First-principles data

Compound & Symmetry & Method & Result \\
\hline
SrYIn & I4/mmm, #139 & DFT (r2SCAN) & unscreened plasma frequency 1.12 eV; √⟨v_F²⟩ 2.66 ×10⁵ m/s; ρλ 121 ×10⁻¹⁶ Ω m²; lowest plasma frequency ω$_p$ 0.59 eV; largest principal value of ω$_p$ 1.31 eV; ρλ along the most favorable axis 94.5 ×10⁻¹⁶ Ω m² \\
Ti$_2$NbV$_2$B$_6$ & Cmmm, #65 & DFT (r2SCAN) & closest B–B contact distance 1.79 angstrom; minimum vanadium–boron bond distance d$_{min}$ 2.29 angstrom; minimum titanium–boron bond distance d$_{min}$ 2.31 angstrom; minimum niobium–boron bond distance d$_{min}$ 2.39 angstrom \\